- cubic Cs2InCrI6 (space group Fm-3m, No. 225): MACE-MPA-0 (machine-learned potential) (remark: not the ground state) volume 44.5 Å³ per atom